{"formula": "Cr1 K1 O2", "sg": "#194", "xc": "r2SCAN+U", "mh* (ab plane) [m_e]": 3.6}
{"formula": "K3 Li1 Na2 O6 Te1", "sg": "#9", "xc": "DFT-r2SCAN", "elastic constant C11 [GPa]": 110, "elastic constant C12 [GPa]": 26.3, "elastic constant C13 [GPa]": 47.9, "elastic constant C22 [GPa]": 122, "elastic constant C23 [GPa]": 30.3, "elastic constant C33 [GPa]": 105}
{"formula": "C4H5N5O2", "sg": "#14", "xc": "r2SCAN+rVV10", "average Bader volume of C [Å^3]": 7.4, "average Bader volume of H [Å^3]": 2.2, "average Bader volume of O [Å^3]": 17.7, "average Bader volume of N [Å^3]": 15.4}
{"formula": "6-MnP4", "xc": "r2SCAN shifted to the HSE06 gap", "computed energy difference ΔE (absorption onset minus band gap) [eV]": 0.30, "direct absorption onset at α = 10 μm⁻¹ [eV]": 2.44, "direct optical absorption coefficient α at λ = 589 nm [per μm]": 6.9, "ideal solar cell efficiency η (thickness L = 0.5 μm, direct absorption) [%]": 21.2}
{"formula": "Eu2(CN2)Br2", "sg": "C2/m", "xc": "DFT-r2SCAN", "electron density-of-states effective mass [m_e]": 1.2, "NC (300 K) [cm⁻³]": 3.2e+19, "gap to the next-higher conduction band in the same spin channel [eV]": 0.23, "energy of the opposite-spin conduction band minimum above the CBM [eV]": 0.42, "hole effective mass [m_e]": 19, "effective hole mass for density of states calculations [m_e]": 9.5}
{"formula": "Cr1 Ni6 Ta1", "sg": "#25", "xc": "DFT-r2SCAN", "elastic constant C44 [GPa]": 89.0, "elastic constant C55 [GPa]": 76.2, "elastic constant C66 [GPa]": 60.1}
{"formula": "CsMgPdF5", "sg": "Imma", "xc": "DFT-HSE06", "computed lowest direct bandgap [eV]": 3.13, "computed electronic band gap Eg with SOC included [eV]": 3.11}
{"formula": "Ge1 In3 Pt4 Sr2", "sg": "#115", "xc": "DFT-r2SCAN", "total DOS at the Fermi energy calculated with SOC [per eV per atom]": 0.44}
{"formula": "Ni1 Pt1 Zn1", "sg": "#12", "xc": "DFT-r2SCAN", "total spin magnetic moment with spin-orbit coupling [μB per formula unit]": 0.60}
{"formula": "Hf5 Nb1 Rh4", "sg": "#123", "xc": "DFT-r2SCAN", "shear modulus G [GPa]": 39.3, "tensile modulus [GPa]": 110, "lateral contraction ratio ν": 0.40, "crystal density [g/cm^3]": 13.1, "bulk modulus −V(∂P/∂V) [GPa]": 175, "A^U": 4.9}
{"formula": "Mg1 O6 Pu1 Rh1", "sg": "#163", "xc": "DFT-r2SCAN", "me* [m_e]": 5.90}
{"formula": "Ag1 Co1 Zr4", "sg": "#123", "xc": "DFT-r2SCAN", "average Bader volume of Zr [Å^3]": 19.1, "average Bader volume of Co [Å^3]": 19.7, "average Bader volume of Ag [Å^3]": 24.0}